crystal  system  method  remark  result
bare Ir(111)  Si atom (in Cl2Si; bonded to 2 Cl, and to 3 Ir of the surface) of reacted Si2Cl6 (split into Cl2Si (on Ir), Cl3Si (on Ir) and Cl (on Ir)), coverage 0.98 per nm²  RPBE ΔSCF on r2SCAN+rVV10 geometries  not checked against measurements; other products may be lower  vacuum-referenced Si 2p3/2 binding-energy shift (work function of the adsorbate-free surface added) vs. gas-phase Si₂Cl₆ (Si bonded to 3 Cl and Si) -3.17 eV
amorphous InGaZnO4 with 6.9 OH per nm²  Si atom (in a molecule with no bond to the surface; bonded to N and 3 C; one of 2 alike) of intact adsorbed SiMe3(NHSiMe3), coverage 0.86 per nm²  HSE06 ΔSCF on r2SCAN+rVV10 geometries  not checked against measurements; one small patch, and a learned potential made the glass; the surface is metastable, as it has a lower form  core-level Si 2p3/2 binding-energy shift (relative to Si bonded to N and 3 C in gaseous SiMe3(NHSiMe3)) -0.42 eV